Calculated properties

We ran r2SCAN+rVV10 on HfCl4 adsorbed on a full inhibitor layer of (dimethylamino)trimethylsilane (bound by SiMe3(NMe2) + H* → SiC3H9* + C2H7N; 3.3 per nm²), less one molecule per cell, on Si0.5Ge0.5(100) with OH on each dimer's Si and H on its Ge, on alternate sides of the row (surface cell area 1.22 nm²) (remark: one random arrangement of the alloy) and found that its shortest distance from the molecule's Hf to the surface's O is 2.26 Å and its height of the precursor's Hf above the undisturbed layer's top heavy atom is -0.8 Å.